Simulation summary

TaReSi (P-62m) by r2SCAN+rVV10 => ΔEf -0.53 eV atom⁻¹
double perovskite TaAlSr2O6 by r2SCAN+rVV10 => ΔEf -3.44 eV atom⁻¹
Bi6SbO12 (R-3) by r2SCAN => ΔEf -1.28 eV atom⁻¹
Sb3Se4 (R-3m) by r2SCAN+D4 => ΔEf -0.17 eV atom⁻¹
Nb (Im-3m) by r2SCAN => ΔEf 0.00 eV atom⁻¹
FeZn3Hg8Se12 (P1) by r2SCAN+rVV10 => ΔEf -0.38 eV atom⁻¹
Ga2GeO5 (P-1) by r2SCAN+rVV10 => ΔEf -2.04 eV atom⁻¹
NbTaC2 (R-3m) by r2SCAN => ΔEf -0.67 eV atom⁻¹
Y5SiTe4 (C2/m) by r2SCAN+rVV10 => ΔEf -1.52 eV atom⁻¹
Be3CuS4 (I-42m) by r2SCAN => ΔEf -0.91 eV atom⁻¹
Er5Ru19P12 (P-62m) by r2SCAN => ΔEf -0.94 eV atom⁻¹
Ni2ZrGdAs2 (P63/mmc) by r2SCAN => ΔEf -1.11 eV atom⁻¹